We ran rev-vdW-DF2 on HN(CH₃)₂ on the Al-terminated (110) surface of D0₂₃ ZrAl₃ and found that its smallest bond length between N of the adsorbate and Al of the surface is 2.09 angstrom and its intramolecular C–N bond length of the adsorbed species is 1.48 angstrom.